Crystal  Space group  Method  Result
Ti5GeO12  I-4m2  r²SCAN+U  modulus of rigidity 62 GPa; Young's modulus of elasticity 168 GPa
TeSeO5  #2  r²SCAN+D4  modulus of rigidity 29 GPa; Young's modulus of elasticity 70 GPa
Ni3Pd2Au  P-1  r2SCAN  modulus of rigidity 49 GPa; Young's modulus of elasticity 134 GPa
KNaIr4Zn2Ge4  #99  r²SCAN+rVV10  modulus of rigidity 36 GPa; Young's modulus of elasticity 89 GPa
Lu7MgW4O24  #1  r²SCAN+U  modulus of rigidity 79 GPa; Young's modulus of elasticity 204 GPa
Nb2N3  #62  r2SCAN  modulus of rigidity 151 GPa; Young's modulus of elasticity 392 GPa
ZnBeS2  #216  r2SCAN  modulus of rigidity 46 GPa; Young's modulus of elasticity 118 GPa
Be4ThN4  #141  r2SCAN  modulus of rigidity 96 GPa; Young's modulus of elasticity 246 GPa
Ti3Ir4Al  #139  r2SCAN  modulus of rigidity 108 GPa; Young's modulus of elasticity 283 GPa
HfNbC2  #123  r2SCAN  modulus of rigidity 209 GPa; Young's modulus of elasticity 502 GPa
BC18O2F15  #2  r²SCAN+rVV10  modulus of rigidity 4 GPa; Young's modulus of elasticity 11 GPa
Mo2TcSi  #86  PBEsol  modulus of rigidity 106 GPa; Young's modulus of elasticity 281 GPa
Hf2Sb  #58  r2SCAN  modulus of rigidity 60 GPa; Young's modulus of elasticity 154 GPa
Cu3Al2IrO6  C2/m  r²SCAN+U  modulus of rigidity 71 GPa; Young's modulus of elasticity 190 GPa
TlCu2Se2  #139  r2SCAN  modulus of rigidity 18 GPa; Young's modulus of elasticity 46 GPa
Hf5TaN6  C2/m  r2SCAN  modulus of rigidity 155 GPa; Young's modulus of elasticity 394 GPa
Fe2Pt3Al  #11  r2SCAN  modulus of rigidity 89 GPa; Young's modulus of elasticity 235 GPa
Li2Ni2Ga3  #166  r2SCAN  modulus of rigidity 58 GPa
ordered AlSb0.5As0.5  #25  r²SCAN+rVV10  modulus of rigidity 38 GPa; Young's modulus of elasticity 95 GPa
W12Po2Se11S11  P31m  r²SCAN+D4  modulus of rigidity 35 GPa; Young's modulus of elasticity 86 GPa
CsMg2Cu3P2  #166  PBEsol  modulus of rigidity 25 GPa; Young's modulus of elasticity 61 GPa
SmTiO2N  #4  r2SCAN  modulus of rigidity 109 GPa; Young's modulus of elasticity 276 GPa
Rb4Ta5W10N20  Pmm2  r²SCAN+rVV10  modulus of rigidity 95 GPa; Young's modulus of elasticity 250 GPa
CaRhO3  Pnma  r2SCAN  modulus of rigidity 77 GPa; Young's modulus of elasticity 199 GPa
Na2LuBiTe4  #13  r²SCAN+rVV10  modulus of rigidity 21 GPa; Young's modulus of elasticity 53 GPa
Ca3Sc8In3S16  #12  r²SCAN+rVV10  modulus of rigidity 38 GPa; Young's modulus of elasticity 94 GPa
AgHg2AlTe4  #121  r2SCAN  modulus of rigidity 15 GPa; Young's modulus of elasticity 41 GPa
Hf2GeO6  C2/c  r2SCAN  modulus of rigidity 77 GPa; Young's modulus of elasticity 207 GPa
Nb12Al4SiC6P  P-6  r2SCAN  modulus of rigidity 113 GPa; Young's modulus of elasticity 285 GPa
CaPbMgWO6  #7  r²SCAN+rVV10  modulus of rigidity 74 GPa; Young's modulus of elasticity 190 GPa
LiNiCuZnSb2  #24  r2SCAN  modulus of rigidity 37 GPa; Young's modulus of elasticity 96 GPa
Cr7Nb5O24  #35  r2SCAN  modulus of rigidity 107 GPa; Young's modulus of elasticity 278 GPa